{"compound": "CoTeI", "space_group": "Pmmn", "system": "+2.4% uniaxial strain along [100]", "method": "SCAN", "near-Fermi-level density of states (DOS, window half-width ≈ 0.2 eV) [states/eV per atom]": 0.307}
{"compound": "Fe5Ni", "space_group": "P4/mmm", "system": "+3% uniaxial strain along [001], other dimensions held", "method": "SCAN+rVV10", "remark": "not the ground state", "near-Fermi-level density of states (DOS, window half-width ≈ 0.2 eV) [states/eV per atom]": 0.678, "spin polarisation near the Fermi level [%]": -59.27, "maximum atom-resolved spin moment [μB]": 2.845}
{"compound": "SrCaAu2Sn2", "space_group": "P-3m1", "method": "GGA-PBEsol", "near-Fermi-level density of states (DOS, window half-width ≈ 0.2 eV) [states/eV per atom]": 0.309, "Hill shear modulus [GPa]": 35.40, "Young's modulus E in the Hill approximation [GPa]": 88.20, "elastic constant C11 [GPa]": 145.3, "elastic constant C12 [GPa]": 53.69, "elastic constant C13 [GPa]": 23.39}
{"compound": "PdNb2S4Se2", "space_group": "C2/m", "system": "+1% uniaxial strain along [010], other dimensions held", "method": "r²SCAN", "near-Fermi-level density of states (DOS, window half-width ≈ 0.2 eV) [states/eV per atom]": 0.168}